First-principles data

| compound | system | method | remark | relaxed depth of the Cl that stays (below the host's highest atom, negative above it) [Å] | number of the slab's bonds left broken (between the atoms that remain, after relaxing) |
|---|---|---|---|---|---|
| single MoS₂ sheet | one impact of a neutral 25 eV Cl atom, incident along the normal, on a line that passes 1.44 Å from S at the top and 1.89 Å from S at the top, slab at 0 K | r2SCAN molecular dynamics | not checked against measurements; a longer run might end differently; one trajectory, not a mean | -2.4 | 0.00 |